rev-vdW-DF2 run on orthorhombic CsZr4Te2 (Cmcm, orthorhombic) finished: heat of formation = -0.57 eV per atom
DFT (r2SCAN) run on orthorhombic Ta3NbSi2 (Cmmm, orthorhombic) finished: heat of formation = -0.62 eV per atom
r²SCAN+rVV10 run on hexagonal Ti2MoTe2S4 (P6_3/mmc, hexagonal) finished: heat of formation = -1.11 eV per atom
DFT (r2SCAN) run on Ru2B (P-6m2) finished: heat of formation = -0.17 eV per atom
DFT (r2SCAN) run on Bi2Sn2O7 (P212121) finished: heat of formation = -1.63 eV per atom
DFT (r2SCAN) run on HfNbO4 (P21/c) finished: heat of formation = -3.28 eV per atom
r²SCAN+rVV10 run on triclinic W3SeF16 (P1, triclinic) finished: heat of formation = -2.72 eV per atom
DFT (r2SCAN) run on orthorhombic SbSiN (Pca2_1, orthorhombic) finished: heat of formation = -0.58 eV per atom
DFT (r2SCAN) run on Hf5Si4 (Pnma) finished: heat of formation = -0.84 eV per atom
DFT (r2SCAN) run on cubic Y6Ti17O43 (F-43m, cubic) finished: heat of formation = -3.42 eV per atom
DFT (r2SCAN) run on SrRuO3 (P-6m2) finished: heat of formation = -1.94 eV per atom
r²SCANh run on rhombohedral Ca3Mg45N32 (R3, rhombohedral) finished: heat of formation = -0.90 eV per atom
DFT (r2SCAN) run on hexagonal Hg3In2O6 (P6_3/mcm, hexagonal) finished: heat of formation = -0.95 eV per atom
DFT (r2SCAN) run on Al2Se3 (Cmc21) finished: heat of formation = -1.00 eV per atom [experiment: Al2Se3 (phase not stated): formation enthalpy = -135.5 kcal/mol, or -1.175 eV/atom (298 K, combustion microbomb calorimetry)]
r²SCAN+rVV10 run on trigonal Rb6Bi7Te14 (P-3m1, trigonal) finished: heat of formation = -0.64 eV per atom
DFT (r2SCAN) run on monoclinic Cs6Cu12ScTi2Mo2ReTe8Se12S4 (C2, monoclinic) finished: heat of formation = -0.72 eV per atom